With transition-state theory on RPBE with PBEsol's prefactor, we obtain for a single Bi adatom at an A step (with a square microfacet) of Ru(0001) (remark: the same calculation in r2SCAN+rVV10 missed its lab check on barriers) a hop-over (roll-over) step-descent rate per path at 25 °C of 2.1e+06 s⁻¹, a hop-over (roll-over) step-descent rate per path at 100 °C of 2.9e+07 s⁻¹, a hop-over (roll-over) step-descent rate per path at 250 °C of 5.7e+08 s⁻¹ and a hop-over (roll-over) step-descent rate per path at 400 °C of 3e+09 s⁻¹. With r2SCAN on r2SCAN+rVV10 geometries, we obtain for a C atom (in C2H6N; bonded to 3 H and N; one of 2 alike) of reacted SiH(NMe2)3 (split into C4H13N2Si (on Hf and O) and C2H6N (on Hf)) on bare monoclinic HfO2(001) (coverage 0.95 per nm²) (remark: the surface is metastable, as it has a lower form; other products may be lower) a ground-state Bader charge of C of 0.38 e, a Q_Bader of C (final state, incl. core-hole charge) of -0.76 e, a number of electrons gained by the adsorbate on core-hole formation from Bader analysis, which overestimates the charge transfer of 0.20 and a range of initial-state C 1s core-level shifts among like atoms (max − min) of 0.20 eV. Calculations on the aqueous cleavage of the Si-O bond of Si(OH)2-O in the ring Si(OH)2O(SiH2O)3 (a cluster model of SiO2) by HF2⁻ with NH4⁺ (associative route in 1 M pre-associated etchant with 3 extra explicit solvent waters) with PBE0-D3(BJ)/SMD//B3LYP-D4 (remark: this method missed its lab check) yield a free energy of the pre-reaction complex with respect to the isolated reactants at 25 °C of 9.5 kJ mol⁻¹, a G(TS1) − G(separated reactants) for Si–F bond formation with H transfer at 25 °C of 48.8 kJ mol⁻¹, a G_rel of the 1st intermediate (adduct, T = 25 °C, referenced to separated reactants) of 34.1 kJ mol⁻¹, a relative Gibbs energy of the adduct INT2 (25 °C, separated reactants as zero) of 46.9 kJ mol⁻¹, a free energy of the third transition state (Si-O bond breaking) with respect to the isolated reactants at 25 °C of 48.8 kJ mol⁻¹ and a Gibbs energy ΔG of the post-reactive complex relative to the reactants at infinite separation (25 °C) of 7.4 kJ mol⁻¹. Calculations on the aqueous cleavage of the Si-O bond of Si-OH at a corner of the cage Si4O6, whose other corners bear H (a cluster model of SiO2) by water (+3 explicit H2O, pure H2O, associative) with B3LYP-D4/C-PCM (remark: this method missed its lab check) yield a ΔG at 25 °C from the lower to the upper of the two points defining the ωB97M-V barrier of 37.0 kJ mol⁻¹. With optB88-vdW on rev-vdW-DF2 geometries, we obtain for an ordered monolayer of the alkene C12H7F17 (Si-H* + R-CH=CH2 → Si-CH2CH2R*, R = 1H,1H,2H,2H-perfluorodecyl) on Si(110) with every atop Si site capped by one H atom (areal density 2.39 nm⁻², 1-molecule supercell) (remark: not checked against measurements) a grafting energy per molecule from the vapour onto the ungrafted surface (favourable when negative) of -2.52 eV. With r2SCAN+rVV10, we obtain for the etch step (*Ge)2GeBr2 + Br(g) → (*Ge)GeBr3 + *Ge• (Br• breaking the Ge-Ge back bond; once the site has reacted with 1 HBr) on mono-H-terminated Ge(111), one H per top-layer Ge (lateral cell area of 1.25 nm²) (remark: not checked against measurements; its electronic state is in doubt; without the halogen atom's spin-orbit coupling) a reaction energy relative to the separated reactants of -1.26 eV. With LDA, we obtain for rocksalt-structured AlN with 4.17% of its cation sites taken by Be and 4.17% by Ti (fully relaxed Al₄₄Be₂Ti₂N₄₈ supercell, one special quasi-random structure) (remark: not checked against measurements) an a lattice parameter of 4.016 angstrom. With HSE06 ΔSCF, we obtain for an O atom (bonded to 1 Al at 1.81 Å, 1 Ga at 1.97 Å and 1 In at 2.15 Å; 5.0 Å from the defect's centre; 0.2 Å into the amorphous Al2O3 from the interface) at an O vacancy (charge +2; at the interface) in a stack of Al₂O₃ film on a cation-terminated (001) In₀.₅Ga₀.₅As substrate (remark: atoms' shifts narrowly missed their lab check; one small model of the interface; the alloy is an ordered stand-in; not converged with the cell's size) an oxygen 1s binding energy minus its average over the interior of the amorphous Al₂O₃ lacking the defect of -0.26 eV.